Within r2SCAN ΔSCF on r2SCAN+rVV10 geometries, a surface Al atom (bonded to 3 N; 2.1 Å below the adsorbate-free surface's top heavy atom) beside reacted InMe3 (split into C2H6In (on Al and F) and CH3 (on Al)) on F/AlN(0001) at θ = 0.75 F per surface Al (θ = 1.00 nm⁻²) (remark: its lab check passed, but had no case like this; the slab has an unscreened polarization field; other products may be lower) is found to have a final-state (screening) part of the Al 2p3/2 shift (relative to the substrate's own line) of 0.18 eV.